First-principles data

HfZrCGe (P-6m2, #187); hybrid DFT (HSE06) (remark: without LO-TO splitting); top optical phonon: 594 cm⁻¹
MgInAlO4 (Imma, #74); r2SCAN+D3(BJ); lowest optical phonon at the zone centre (negative if imaginary): 109.2 cm⁻¹; mean electronic relative permittivity: 3.316; long-wavelength refractive index (mean over directions): 1.821
Pd7Zn (I4/mmm, #139); DFT-PBEsol; bulk modulus: 196 GPa
TaWRu4Pt2 (C2/m); DFT-PBEsol; lowest optical phonon at the zone centre (negative if imaginary): 47.94 cm⁻¹; electron-phonon coupling constant λ: 0.401; electrons' mean free path at 300 K: 6.969 nm